Computed values

With GGA-PBEsol, we obtain for oxygen-site nitrogen (NO) in rock-salt magnesium monoxide (q = +1, spin state 2S = 2) a shortest N–Mg distance around N (×6) of 2.17 angstrom.